## ScIrAs [P31m], neutral N interstitial, 27-atom cell
PBEsol results
electronic density of states near the Fermi level (within about 0.4 eV): 0.434 states/eV per atom

## Ta2F [Fmmm, #69], neutral F_i defect, supercell size: 36 atoms
PBEsol results
electronic density of states near the Fermi level (within about 0.4 eV): 0.619 states/eV per atom

## AlB2-type molybdenum diboride, C_B defect, 1-in-16 replacement
PBEsol results
electronic density of states near the Fermi level (within about 0.4 eV): 0.460 states/eV per atom

## Pt10HgPbSi2 [Pmmm]
LDA results
remark: doubtful
electronic density of states near the Fermi level (within about 0.4 eV): 0.427 states/eV per atom

## ordered Ru2Ge0.5Si0.5 [Pmn21, #31]
LDA results
electronic density of states near the Fermi level (within about 0.4 eV): 0.822 states/eV per atom

## TaWS2Se2 [P3m1, #156], Y_Ta defect (next to 3 S and 3 Se), 1-in-6 replacement
optB88-vdW results
electronic density of states near the Fermi level (within about 0.4 eV): 0.298 states/eV per atom

## TiTaSi4 [P21/m], Bi substituting for Si (site 2 of 4), 3.12% Bi
PBEsol results
electronic density of states near the Fermi level (within about 0.4 eV): 0.434 states/eV per atom

## TiNbB4 [P6/mmm]
PBEsol results
electronic density of states near the Fermi level (within about 0.4 eV): 0.248 states/eV per atom

## ordered SnSi1.5Ge1.5C [Cm, #8]
LDA results
electronic density of states near the Fermi level (within about 0.4 eV): 0.177 states/eV per atom

## ordered Sn0.125Ge0.25Si0.625 [P3m1, #156], Sb_Ge defect (next to 1 Ge and 3 Si), 1-in-8 replacement
LDA results
electronic density of states near the Fermi level (within about 0.4 eV): 0.169 states/eV per atom

## Zr4NbN5 [C2/m], O substituting for N (next to 6 Zr), 6.67% O
WC results
remark: doubtful: the cells may differ in a second way, such as a distortion that only some of them made, so their differences needn't come from the stated change
electronic density of states near the Fermi level (within about 0.4 eV): 0.324 states/eV per atom

## Sr2HfRuO6 [I4/m, #87], Cl_O defect (6-fold site), x_Cl = 16.7%
PBEsol results
remark: doubtful
electronic density of states near the Fermi level (within about 0.4 eV): 0.283 states/eV per atom
electron spin polarization in an energy window around EF: -50.72 %